With r²SCAN molecular dynamics, we obtain for the recoil ejection of Hf from the surface of non-crystalline HfO₂ bearing 6.7 OH nm⁻², then with Cl in place of OH at 1.7 nm⁻² (kick along the outward normal to the Hf atom, which has 6 Hf-O and 1 Hf-Cl bonds to the surface and lies 3.57 Å below the highest atom, 1.19 nm² cell at 0 K, one trajectory after a recoil of 12.68 eV, the departing fragment being the kicked atoms with any ligands that hung on them, less any that have broken away) (remark: may be off, as the trajectory didn't conserve energy well; a learned potential made the glass) an E_kin,n of the outgoing fragment at 293.36 fs of 0.86 eV, an E_kin,n of the outgoing fragment at 351.57 fs of 0.61 eV, an E_kin,n of the outgoing fragment at 439.08 fs of 0.16 eV, an E_kin,n of the outgoing fragment at 550.73 fs of 0.60 eV and an E_kin,n of the outgoing fragment at 613.55 fs of 0.62 eV.